{"formula": "BaPdTe", "sg": "F-43m", "xc": "DFT-LDA", "average electron effective mass [m0]": 0.06}
{"formula": "Ba4MgS5", "sg": "R-3m", "xc": "r2SCAN+D3(BJ)", "average electron effective mass [m0]": 0.48}
{"formula": "Bi₃O₄Br", "sg": "P4/mmm, #123", "xc": "mTASK", "average electron effective mass [m0]": 0.32}
{"formula": "Zn₂Cd₂S₃Se", "sg": "Pmm2, #25", "xc": "DFT (r2SCAN)", "average electron effective mass [m0]": 0.16}
{"formula": "Sr₂SCl₂", "sg": "R-3m, #166", "xc": "rVV10", "average electron effective mass [m0]": 0.68}
{"formula": "Zn₃Mg₃S₅Se", "sg": "P3m1, #156", "xc": "AK13", "average electron effective mass [m0]": 0.40}
{"formula": "Ba₃Se₂Te", "sg": "P-3m1, #164", "xc": "DFT (r2SCAN)", "average electron effective mass [m0]": 0.41}
{"formula": "Al₂AuAgSe₄", "sg": "I-4, #82", "xc": "hybrid DFT (HSE06)", "average electron effective mass [m0]": 0.14}
{"formula": "Zn₃Mg₃S₄Se₂", "sg": "P4mm, #99", "xc": "DFT (r2SCAN)", "average electron effective mass [m0]": 0.30}
{"formula": "Ga3AlP3Sb", "sg": "Amm2", "xc": "r2SCAN+D3(BJ)", "average electron effective mass [m0]": 0.13}
{"formula": "NbY₂KO₆", "sg": "R3, #146", "xc": "DFT-LDA", "average electron effective mass [m0]": 3.55}
{"formula": "GaAsS₃Se", "sg": "P1, #1", "xc": "DFT-LDA", "average electron effective mass [m0]": 0.59}
{"formula": "CuScSe₂", "sg": "Pnma, #62", "xc": "DFT (r2SCAN)", "average electron effective mass [m0]": 0.79}
{"formula": "GaAlS₂", "sg": "Cm, #8", "xc": "SG4", "average electron effective mass [m0]": 0.71}
{"formula": "SrTeF₆", "sg": "Fm-3m, #225", "xc": "DFT (PBEsol)", "average electron effective mass [m0]": 1.11}
{"formula": "MgCd4Se2Te3", "sg": "R3m", "xc": "DFT (PBEsol)", "average electron effective mass [m0]": 0.07}
{"formula": "SnSrP₂O₈", "sg": "C2/m, #12", "xc": "BLYP+U", "average electron effective mass [m0]": 0.67}
{"formula": "HfSiGe2O8", "sg": "P2/m", "xc": "HLE16", "average electron effective mass [m0]": 0.47}
{"formula": "ZnScTlSSe3", "sg": "P1", "xc": "DFT-LDA", "average electron effective mass [m0]": 0.44}
{"formula": "PbSnHfBa₃O₉", "sg": "P3m1, #156", "xc": "DFT (r2SCAN)", "average electron effective mass [m0]": 0.28}
{"formula": "AuRb₃I₂", "sg": "Immm, #71", "xc": "SG4", "average electron effective mass [m0]": 0.71}
{"formula": "YCdRbCl₆", "sg": "P312, #149", "xc": "r2SCAN-L", "average electron effective mass [m0]": 0.77}
{"formula": "Ag2HfBr5Cl", "sg": "Cm", "xc": "r2SCAN+D3(BJ)", "remark": "doubtful", "average electron effective mass [m0]": 0.94}
{"formula": "AlGa₃P₂Sb₂", "sg": "R3m, #160", "xc": "hybrid DFT (HSE06)", "remark": "doubtful: the gap is so narrow that the bands may be inverted", "average electron effective mass [m0]": 0.09}
{"formula": "AlInCuLiS₄", "sg": "I-4, #82", "xc": "vdW-DF2", "average electron effective mass [m0]": 0.26}
{"formula": "AcNaTe₂", "sg": "P6₃/mmc, #194", "xc": "MVS", "average electron effective mass [m0]": 0.49}
{"formula": "Zn₂SnMgTe₄", "sg": "I-4, #82", "xc": "r2SCAN+rVV10+SOC", "remark": "doubtful", "average electron effective mass [m0]": 0.54}
{"formula": "AlGaBP₃", "sg": "C222₁, #20", "xc": "TASK", "average electron effective mass [m0]": 0.32}
{"formula": "Sn3PbCl8", "sg": "Cm", "xc": "DFT (r2SCAN)", "average electron effective mass [m0]": 0.78}
{"formula": "magnesium gallium selenide", "sg": "I-4, #82", "xc": "vdW-DF3-opt2", "average electron effective mass [m0]": 0.16}
{"formula": "MgPbTi2O6", "sg": "Pmm2", "xc": "DFT-LDA", "remark": "doubtful", "average electron effective mass [m0]": 0.93}
{"formula": "Nb₂PbSrO₈", "sg": "C2/m, #12", "xc": "DFT-LDA", "average electron effective mass [m0]": 2.85}